We ran rev-vdW-DF2 on Th2AsP2 (space group P4/nmm) and found that its magnetization M is 0.00 μ_B/atom.

When potassium hexafluoroarsenate (KAsF6) (space group R-3m) is calculated with r2SCAN0, the magnetization M is 0.00 μ_B/atom.

When Li2Fe3Ni9Si4P3 (space group P-6) is calculated with DFT-r2SCAN, the magnetization M is 0.30 μ_B/atom.

We ran DFT-HSE06 on antiperovskite Sr3SbN and found that its magnetization M is 0.00 μ_B/atom.

We ran DFT-r2SCAN on Li4Ca2MgSi2N6 (space group C2/m) and found that its magnetization M is 0.00 μ_B/atom.

When ThPtGe (space group P63mc) is calculated with DFT-HSE06, the magnetization M is 0.00 μ_B/atom.

When BaSrSn (space group Pnma) is calculated with DFT-r2SCAN, the magnetization M is 0.00 μ_B/atom.

We ran r2SCAN+rVV10 on RbAgP (space group P63/mmc) (remark: the magnetic order is undecided) and found that its magnetization M is 0.08 μ_B/atom.

When KCoS2 (space group Cmcm) is calculated with DFT-r2SCAN, the magnetization M is 0.00 μ_B/atom.

We ran DFT-r2SCAN on In2CrWO6 (space group R-3) and found that its magnetization M is 0.00 μ_B/atom.

When ThCr2Si2-type BaZn2As2 is calculated with HSEsol, the magnetization M is 0.00 μ_B/atom.

When LiCuFeS2 (space group P21/m) is calculated with DFT-r2SCAN, the magnetization M is 0.00 μ_B/atom.

We ran r2SCAN+rVV10 on NbSiSeBr7 (space group C2) and found that its magnetization M is 0.00 μ_B/atom.

When SrMnSi2O6 (space group C2/c) is calculated with r2SCAN+U, the magnetization M is 0.00 μ_B/atom.

When Cs2AuBr (space group Fm-3m) is calculated with r2SCAN+rVV10, the magnetization M is 0.00 μ_B/atom.

We ran r2SCANh on K2ZnSiO4 (space group I-4) and found that its magnetization M is 0.00 μ_B/atom.

When Gd3W2B10 (space group P2/m) is calculated with DFT-r2SCAN, the magnetization M is 1.42 μ_B/atom.

We ran DFT-HSE06 on K2FeVS4 (space group P4222) and found that its magnetization M is 0.00 μ_B/atom.

When K2CuAuF6 (space group I4/mmm) is calculated with DFT-r2SCAN, the magnetization M is 0.00 μ_B/atom.

We ran r2SCAN+rVV10 on Ba3Ni4Sb6 (space group C2/m) and found that its magnetization M is 0.00 μ_B/atom.

We ran DFT-r2SCAN on scheelite-type LiDyF4 (remark: 4f moments left out) and found that its magnetization M is 0.00 μ_B/atom.

When Cs2CdSnTe4 (space group I-42m) is calculated with r2SCAN+rVV10, the magnetization M is 0.00 μ_B/atom.

We ran r2SCAN+U on Sr2Co2O5 (space group I-42m) and found that its magnetization M is 0.00 μ_B/atom.

When PdCuBe2 (space group P4/mmm) is calculated with DFT-r2SCAN, the magnetization M is 0.00 μ_B/atom.